First-principles data

At the DFT (r2SCAN) level, an O atom (bonded to 1 In and 2 Ga; 1.81 Å from the defect) at an O vacancy (charge 0; the missing O was bonded to 3 Ga; nearest metals Ga at 2.2 Å, Ga at 2.3 Å, Ga at 2.3 Å, Zn at 2.8 Å and Ga at 3.1 Å) in amorphous In-Ga-Zn-O (In:Ga:Zn = 1:4:1) (remark: not checked against measurements; a learned potential made the glass; includes a lasting rearrangement of the glass; with the core hole its sign may differ) shows an initial-state O 1s core-level binding energy shift relative to the O average in the defect-free film of 0.26 eV and an O 1s binding energy shift in the initial-state approximation, relative to the same atom without the defect of 0.36 eV.
According to r2SCAN+rVV10, polar orthorhombic (Pca21) HfO2 with Ce on 12.5% of the cation sites ((001) film at 0% biaxial strain, one quasi-random Hf28Ce4O64 cell, lowest unconstrained path found for polarization reversal in 32 formula units) has a volume per cation at the transition state of 34.14 Å3 and a calculated band gap E_g (at the transition state) of 2.4 eV.
According to rev-vdW-DF2, Ni(EtCp) adsorbed on Al-terminated Ni2Al3(10-11) has a sum of net atomic Bader charges over the adsorbate of -1.81 e, a Δφ on adsorption at 1.21 nm² per adsorbate of -0.39 eV and a maximum harmonic vibrational wavenumber of the adsorbate of 3142 1/cm.
According to PBE0-D3(BJ)/SMD//B3LYP-D4, Si–O bond cleavage by aqueous HF2⁻ in the low-k organosilicate cluster model Si(CH3)(OH)2-OSiH3 (associative attack at 1 molar etchant, with 6 more water molecules included explicitly) (remark: this method missed its lab check) has a largest free energy barrier at 25 °C measured from the reactants or any preceding minimum of 62.3 kJ mol⁻¹ and a decadic logarithm of the Eyring–Polanyi rate per bond in s⁻¹ at 25 °C with etchant at 1 mol dm⁻³ of 1.9.
According to RPBE, P on the Si site at the tetragonal WSi2(110)/Si-terminated 3C-SiC(111) coincidence interface (0.71 nm² of interface per solute atom, surface cell ratio 4:9, relative rotation 0.2°, residual SiC strain -1.7% / -2.5%) (remark: the same calculation in r2SCAN missed its lab check; an idealized interface, with no sites tried inside the SiC) has a change in Griffith work of interfacial separation per solute atom (Rice-Wang, negative if embrittling), solute on the WSi2 fracture surface of 0.33 eV.
According to DFT (r2SCAN), aluminum arsenide (F-43m, #216) (stretched along [100] with all other stress components relaxed to a constant 4 GPa hydrostatic pressure, stress and strain in excess of their hydrostatic values) has a transverse strain along [010] at 15% tensile strain of -4.2 %, a transverse strain along [010] at 17.5% tensile strain of -4.6 %, a transverse strain along [010] at 20% tensile strain of -5.0 %, a transverse strain along [010] at 22.5% tensile strain of -5.4 % and a transverse strain along [010] at 25% tensile strain of -5.6 %.
At the RPBE at r2SCAN's lattice level, interstitial H next to interstitial O in hafnium dioxide (Pca2_1, #29) (charge -3, C1 symmetry, local vibrational mode: the 3rd highest of 4) shows a harmonic mode frequency ω (96-site supercell, Brillouin zone sampled at one point) of 988 1/cm.
At the rev-vdW-DF2 level, SiHCl3* on Si-terminated tetragonal WSi2(112) precovered with 14.5 Si*/nm² (surface cell area 1.24 nm²) (remark: an adsorbed state may be short-lived; the search may have missed a lower arrangement of the layer) shows a sum of net atomic Bader charges over the adsorbate of -0.05 e, a work-function difference between the surface with and without the adsorbate of -0.07 eV and a maximum harmonic vibrational wavenumber of the adsorbate of 2240 1/cm.
According to DFT (r2SCAN), manganese at the coincidence-lattice interface of molybdenum (110) with the nitrogen-terminated (0001) face of WC-type TaN (substituting at the most open Mo lattice site, areal density one solute per 1.05 nm², 15:14 cell matching, rotation angle 0.4°, TaN in-plane strains of 1.4% and -0.7%) (remark: not checked against measurements; an idealized interface, with no sites tried inside the TaN) has a segregation energy relative to a substitutional site in bulk Mo (negative = favorable segregation) of -0.02 eV.
At the ωB97M-V//r2SCAN+rVV10 level, the reaction O-H* + VOCl3 → O-VCl3(OH)* (addition across a double bond) on hydroxylated (101) surface of α-cristobalite SiO2, 4.9 OH nm⁻², all single silanols (1.63 nm² surface cell) (remark: not checked against measurements) shows an adsorption energy before reaction (negative if bound) of -0.48 eV and a reaction energy with the separated reactants as the zero of energy, to the product of 0.18 eV.
At the hybrid DFT (HSE06) level, B at the Ga position next to Mn at the Ga position in hexagonal gallium(III) nitride (charge 0, spin 2, about C1 symmetry, nucleus: N with 3 Ga at 1.92 to 1.94 Å and 1 Mn at 2.00 Å, 2.0 Å from the atom with the most spin) shows a net p-electron spin within the atom's projector augmented-wave sphere of 0.008 electrons.
According to transition-state theory on r2SCAN+rVV10 with PBEsol's prefactor, one adsorbed V atom on an Rh(110) substrate (remark: this method missed its lab check on barriers; the adatom is metastable, as it's lower once it enters or rearranges the surface; functionals disagree on its spin; the slab's magnetism may be an artefact) has a hopping rate per path in the second easiest direction at 25 °C of 3.1e-09 s⁻¹, a hopping rate per path in the second easiest direction at 100 °C of 4.3e-05 s⁻¹, a hopping rate per path in the second easiest direction at 250 °C of 2.3 s⁻¹ and a hopping rate per path in the second easiest direction at 400 °C of 950 s⁻¹.